GaBNAs (space group P-6m2) | SevenNet-0+D3(BJ) (machine-learned potential) (remark: doubtful: it relaxed to a cell whose proportions differ from the given one's by over 8%) | frequency of the lowest Γ-point optical mode (negative values denote imaginary frequencies) -231.8 cm⁻¹